crystal, space group, system, functional, remark, energy of substitution [eV]
CdHg2Te3, C2, "Cu substituting for Hg, 1 in 8", DFT-PBE, -, 0.78
wurtzite InN, P63mc, "C substituting for N, 1 in 18", DFT (LDA), -, 3.65
ordered Hf0.5Zr0.5, P-6m2, "substitutional Nb on the Zr site (Nb_Zr), +2% (0001) epitaxial strain, dopant fraction 1/18", SevenNet-0 (machine-learned potential), -, 0.35
In2GaAsSb2, Pmn2_1, "substitutional P on the As site (P_As), substitution level 1/4", PBEsol+D3(BJ), doubtful: it includes the strain energy of another functional's geometry, 0.07
GeSi5, I-4m2, "substitutional P on the Si site (P_Si) (site 1 of 3), substitution level 1/25", DFT-PBE, doubtful: it includes the strain energy of another functional's geometry, 0.36
calcite-type AlBO3, -, "Zn substituting for B, 1 in 8", SevenNet-l3i5 (machine-learned potential), -, 5.93
1T-SnSe2, P-3m1, "substitutional In on the Sn site (In_Sn), substitution level 1/9", PBE+D3(BJ), -, 0.40
ordered Sn0.125Ge0.625Si0.25, P3m1, "substitutional Tl on the Sn site (Tl_Sn), substitution level 1/4", DFT (r2SCAN), -, 0.72
YRu3Al2, P6/mmm, "bismuth atom occupying an aluminum lattice site, 1 in every 12 substituted", DFT-PBEsol, -, 1.96
CdGa2, P-3m1, "substitutional Zn on the Ga site (Zn_Ga), substitution level 1/18", DFT-PBEsol, doubtful: it includes the strain energy of another functional's geometry, 0.07
ordered Si0.5Ge0.5, Cm, "substitutional Sb on the Ge site (Sb_Ge) (site 2 of 7), substitution level 1/21", DFT-PBE, -, 1.00
ordered MgSn0.5Si0.5O3, R3, "substitutional Al on the Si site (Al_Si), substitution level 1/4", PET-OMat-S (machine-learned potential), -, 0.65
Cd2Ta2O7, Fd-3m, "Bi substituting for Cd, 1 in 8", SCAN, doubtful: it includes the strain energy of another functional's geometry, 1.47
Na3BiO4, P2/c, "Ge substituting for Bi, 1 in 4", DFT (r2SCAN), -, -0.86
VRuN, I-4m2, "substitutional Se on the N site (Se_N) (next to 2 Ru and 4 V), substitution level 1/10", DFT-PBE, -, 2.65
griceite (LiF), -, "substitutional O on the F site (O_F), substitution level 1/16", DFT-PBEsol, -, 4.62